First-principles data

Calculations on Lu2RuZn (space group P4/mmm, no. 123) with r²SCAN with the coupling to phonons yield a Sommerfeld constant γ from r2SCAN of 8.68 mJ/(mol K²).
Calculations on BiScO4 (space group Cmmm) with HSE06 yield a theoretical direct band gap of 1.75 eV.
Calculations on spinel CdAl2O4 (space group Fd-3m) (temperature: 600, carriers: holes, doping: 19) with r2SCAN yield a fraction of hole scattering due to polar phonons in the pure crystal at 600 K of 76 %, a 1/τ_POP (holes, pure crystal, 600 K) of 235.2 per ps, a deformation potential E_def of the valence band of 0.4 eV, an optical dielectric constant (AMSET input) of 3.4, a static permittivity entered in the AMSET transport calculation of 9.2 and an effective energy of the polar optical phonons of 84 meV.
With r2SCAN, we obtain for Ga2GeO5 (space group C2/m) (temperature: 300) a four-phonon scattering rate of heat-carrying phonons normalized to their total rate at 300 K (Boltzmann equation, r2SCAN functional) of 4 % and a Λ50 at 300 K (phonon BTE, r2SCAN) of 56.7 nm.
With HSE06, we obtain for Cu2GaAlSe2S2 (space group C2) a theoretical VBM–CBM gap of 2.2 eV.
Calculations on Cd7Se6Br2 (space group P-4m2, no. 115) with HSE06 yield a theoretical direct band gap of 1.79 eV.
Calculations on TiNb2Ga (space group P4_2/mmc, no. 131) with r2SCAN yield a formation energy of -0.3 eV/atom.
With r²SCAN+rVV10, we obtain for LiAs3O4Br2 (space group Pc, no. 7) a formation energy of -1.3 eV/atom.
Calculations on Ti3PtN (space group I4/mcm) with PBE yield a net magnetization of 0.0 μ_B/atom.
Calculations on Cs2NaBAs2 (space group C2/m) with r²SCAN+rVV10 yield a net magnetization of 0.0 μ_B/atom.
With the Bethe-Salpeter equation (on r²SCAN's bands), we obtain for elpasolite Cs2NaSbCl6 a total oscillator strength of the first bright excitonic transition of 2.79 per nm³, a ΔEST of 1039.8 meV, a lowest bright exciton oscillator strength for optimally polarised light of 2.8 per nm³, a BSE binding energy of the lowest singlet exciton of 0.859 eV, an energy of the first bright exciton relative to the lowest singlet exciton of 0.000 meV and a splitting between the lowest singlet and the first non-dark singlet of 0.000 meV.
With r²SCAN+D4, we obtain for Li2BiCuI6 (space group R3, no. 146) a formation energy of -0.8 eV/atom.